First-principles data

Compound  Symmetry  System  Theory  Remark  Result
alpha-AlF3  R-3c  S replacing F  HSE06  not checked against measurements  luminescence band width at 300 K for capture of a hole by the defect with charge -1 0.82 eV
zincblende AlAs  F-43m  Ru replacing Al  DD-RSH-CAM  -  FWHM at 300 K of the luminescence from electron capture by a centre of charge +1 0.28 eV
ScAl7N8  Cm  Cr on Sc's site, an ordered alloy  HSE06  this method missed its lab check on levels  luminescence band width at 300 K for capture of a hole by the defect with charge 0 0.66 eV
monoclinic ordered Ga0.125Al0.875N  Cm  C replacing Al, ordered compound, not a random alloy, Wyckoff site 4b, 4 × N at d_avg = 1.89 Å  HSE06  this method missed its lab check on levels  luminescence band width at 300 K for capture of a hole by the defect with charge 0 0.76 eV